Calculations on the reaction C8H11O3Si* + H2O → C8H12O3Si + OH* at a full inhibitor layer of trimethoxy(phenyl)silane (bound by SiPh(OMe)3 + H* → SiC8H11O2* + CH4O; 2.5 per nm²) on amorphous HfO2 surface bearing 6.7 OH groups per nm² (1.19 nm² slab cell, gas phase at 10 Pa) with transition-state theory on r2SCAN+rVV10 (remark: this method missed its lab check on layers' densities and losses; a higher saddle may lie on the way; an unconfirmed saddle; one patch of a glass that a learned potential made; the loss may only thin the layer; with estimated vibrations) yield a log10 of the net rate per site in s⁻¹ at 150 °C, ignoring competing reactions of -3.2, a log10 of the net rate per site in s⁻¹ at 250 °C, ignoring competing reactions of -2.4, a log10 of the net rate per site in s⁻¹ at 350 °C, ignoring competing reactions of -1.9 and a log10 of the net rate per site in s⁻¹ at 450 °C, ignoring competing reactions of -1.4. Calculations on the reaction [CHO2]* + Ru(tmm)(CO)3 → [CHO2]Ru(tmm)(CO)2* + CO (Ru(tmm)(CO)3 = tricarbonyl(trimethylenemethane)ruthenium) at a full inhibitor layer of HCOOH (bound by HCOOH → CHO2* + ½ H2; 6.7 per nm²), less one molecule per cell, on clean (111) surface of copper (1.48 nm² slab cell, gas phase at 10 Pa) with transition-state theory on optB88-vdW//r2SCAN+rVV10 (remark: not checked against measurements; with estimated vibrations) yield an Arrhenius activation energy of the reaction from the adsorbed state at 250 °C of 1.55 eV, a base-10 logarithm of the unimolecular rate constant from the adsorbed state in s⁻¹ at 250 °C of -2.4, a log10 of the backward rate constant (s⁻¹) at 250 °C of 5.2, an Arrhenius activation energy for desorption of the gaseous product at 250 °C of 0.79 eV, a log10 of the first-order rate constant for desorption of the gaseous product in s⁻¹ at 250 °C of 6.9 and a log10 of the reactive sticking probability at 250 °C of -12.5. With transition-state theory on optB88-vdW//r2SCAN+rVV10, we obtain for the reaction MoCl5 → MoCl4* + Cl* at a full inhibitor layer of phenylphosphonic acid (bound by PhPO3H2 → PC6H6O3* + ½ H2; 2.0 per nm²), less one molecule per cell, on bare Mo(110) (1.54 nm² cell, gas at 10 Pa) (remark: not checked against measurements; the product can fall back, so it assumes a further step that takes 1 s; with estimated vibrations) a log10 of the net rate per site in s⁻¹ at 250 °C, ignoring competing reactions of -0.7, a log10 of the net rate per site in s⁻¹ at 400 °C, ignoring competing reactions of -0.5 and a log10 of the net rate per site in s⁻¹ at 550 °C, ignoring competing reactions of -0.4. Calculations on tetrakis(ethylmethylamido)hafnium adsorbed on F-terminated amorphous Al2O3 (7.2 F nm⁻²) (2.22 nm² slab cell, gas phase at 10 Pa) with transition-state theory on ωB97M-V//r2SCAN+rVV10 (remark: not checked against measurements; includes a rearrangement of the surface; one patch of a glass that a learned potential made; the slab has a lower form) yield a log10(equilibrium coverage) of the molecularly adsorbed species at 250 °C, as a fraction of sites and with reactions neglected of 0.0.